{"compound": "triclinic Ga5AlAs6", "space_group": "P1", "system": "neutral arsenic-on-gallium antisite (site 2 of 5), 24-atom simulation cell", "method": "WC", "theoretical gap between filled and empty levels [eV]": 0.000}
{"compound": "monoclinic H2MnO2", "space_group": "C2/m", "system": "bismuth-for-manganese substitution, 1/6 substitution", "method": "r²SCAN+rVV10", "theoretical gap between filled and empty levels [eV]": 0.606}
{"compound": "trigonal Bi2SbTe3", "space_group": "P3m1", "method": "HSE06@PBE", "theoretical gap between filled and empty levels [eV]": 0.103}
{"compound": "ScSb3Se2Te4", "system": "titanium-for-antimony substitution (site 2 of 3) in a sheet, 1/6 substitution", "method": "HSE06", "theoretical gap between filled and empty levels [eV]": 1.174, "net spin moment of the cell [μB]": 1, "largest spin moment on one atom [μB]": 0.913}
{"compound": "Ti3Al", "space_group": "P63/mmc", "system": "neutral Ti vacancy, 24-atom cell", "method": "LDA", "theoretical gap between filled and empty levels [eV]": 0.000}
{"compound": "orthorhombic HfSiC2", "space_group": "Cmc21", "system": "neutral vacant silicon site, biaxial ε∥ = +1.5%, (10-10) plane in the ordered lattice's basis, cell size 32 atoms", "method": "PBEsol", "remark": "doubtful: the cells may differ in a second way, such as a distortion that only some of them made, so their differences needn't come from the stated change", "theoretical gap between filled and empty levels [eV]": 0.153}
{"compound": "trigonal WCrS2Se2", "space_group": "P3m1", "system": "arsenic-for-sulfur substitution (next to 3 Cr), 1/8 substitution", "method": "LDA", "theoretical gap between filled and empty levels [eV]": 0.000}
{"compound": "LiNbO3-type ScFeO3", "space_group": "R3c", "system": "neutral vacant scandium site, 40-atom simulation cell", "method": "PBE", "theoretical gap between filled and empty levels [eV]": 0.000}
{"compound": "tetragonal Ge9Si", "space_group": "I-4m2", "system": "indium-for-silicon substitution, 1/5 substitution", "method": "GFN1-xTB (tight binding)", "theoretical gap between filled and empty levels [eV]": 0.000}
{"compound": "InAlPSb", "space_group": "Pmm2", "method": "LDA", "theoretical gap between filled and empty levels [eV]": 0.198}
{"compound": "Mg2CdZnO4", "space_group": "Cmmm", "system": "under -2% of biaxial strain in the (110) plane", "method": "PBEsol", "theoretical gap between filled and empty levels [eV]": 0.117}
{"compound": "tetragonal Ca2AsH", "space_group": "P4/mmm", "system": "neutral vacant arsenic site, 32-atom simulation cell", "method": "PBE", "theoretical gap between filled and empty levels [eV]": 0.000}